A cobalt substitutional on nickel in RuPt2NiAl4 [I4/mmm] (1 of 4 replaced) was studied in LDA (remark: doubtful: it includes the strain energy of another functional's geometry), where its substitutional energy equals 0.08 eV. A cadmium substitutional on mercury in MgHgZnTe3 [Cm] (1 of 6 replaced) was studied in WC (remark: doubtful: it includes the strain energy of another functional's geometry), where its substitutional energy equals -0.33 eV. Within r²SCAN+SOC, Sn substituting for Sb (next to 1 Al, 2 Ga and 1 In) in InGa4AlSb6 [P2] (1 in 24) (remark: doubtful: it includes the strain energy of another functional's geometry) is found to have a substitutional energy of 0.79 eV. Within HSE06, a nickel substitutional on cadmium in CdP2 (cadmium diphosphide) [Pna21] (1 of 8 replaced) (remark: doubtful: it includes the strain energy of another functional's geometry) is found to have a substitutional energy of 1.04 eV. A magnesium substitutional on lead in PbSe2 (lead diselenide) [I4/mcm] (1 of 8 replaced) was studied in HSE06 (remark: doubtful: it includes the strain energy of another functional's geometry), where its substitutional energy equals -0.85 eV. A germanium substitutional on gallium (next to 4 N) in Ga3Al2N4P [Cm] (1 of 9 replaced) was studied in r²SCAN, where its substitutional energy equals 2.46 eV. Te substituting for S in K2Na2SSe [P4mm] (1 in 4) was studied in r²SCAN, where its substitutional energy equals 0.43 eV. Within PET-OMat-S (machine-learned potential), a lead substitutional on indium in Zr2InSn [P4/mmm] (1 of 8 replaced) is found to have a substitutional energy of 0.55 eV. Se substituting for O in alpha-cristobalite GeO2 [P41212] (1 in 16) was studied in AM05 (remark: doubtful: it includes the strain energy of another functional's geometry), where its substitutional energy equals 2.65 eV. Within HSE06, a lutetium substitutional on molybdenum in 2H-molybdenum(IV) telluride (1 of 8 replaced) (remark: doubtful: it includes the strain energy of another functional's geometry) is found to have a substitutional energy of 0.29 eV. Within PET-OMAD-S (machine-learned potential), a sulfur substitutional on phosphorus (next to 1 Al and 3 Ga) in Ga2Al3N3P2 [R3m] (1 of 8 replaced) is found to have a substitutional energy of -0.91 eV. An arsenic substitutional on silicon in Al2SiSe [I-42d] (1 of 8 replaced) was studied in SevenNet-l3i5 (machine-learned potential), where its substitutional energy equals -1.04 eV. Sb substituting for P in Ca4PBr5 [C2/m] (1 in 4) was studied in r²SCAN, where its substitutional energy equals 0.94 eV. A vanadium substitutional on tantalum in a sheet of Ta2CS2 (tantalum carbosulfide) (1 of 14 replaced) was studied in rev-vdW-DF2 (remark: doubtful: it includes the strain energy of another functional's geometry), where its substitutional energy equals 0.62 eV. Within GGA-PBEsol, N substituting for P (site 3 of 3) in In5GaP3As3 [Pmm2] (1 in 6) is found to have a substitutional energy of 1.16 eV. Pb substituting for Sb in Zr5RuSb3 [P63/mcm] (1 in 12) was studied in rev-vdW-DF2 (remark: doubtful: it includes the strain energy of another functional's geometry), where its substitutional energy equals 0.75 eV.